Computed values

Q: What does DFT (r2SCAN) give for PdPt3Sn4 (P-3m1)?
A: The theoretical density is 11.95 g/cc, the decomposition energy (negative if stable) is 0 meV per atom, the cohesive energy (E_coh) is 4.85 eV/atom and the electronic DOS g(EF) is 0.37 per eV per atom.

Task: estimate the r²SCAN+U result for Y11AlW12O48 (Cm).
Answer: theoretical density 7.09 g/cc and decomposition energy (negative if stable) 86 meV per atom

Q: What does DFT (r2SCAN) give for BaSc8As4Se6 (P2/m)?
A: The theoretical density is 4.71 g/cc, the decomposition energy (negative if stable) is 30 meV per atom, the cohesive energy (E_coh) is 5.05 eV/atom and the electronic DOS g(EF) is 0.27 per eV per atom.

Task: estimate the rev-vdW-DF2 result for bismuth sulfobromide (P-3m1).
Answer: theoretical density 5.95 g/cc and decomposition energy (negative if stable) 33 meV per atom
In the lab, BiSBr (Pnma) shows a density of 6.83 g/cm³ (298 K, X-ray).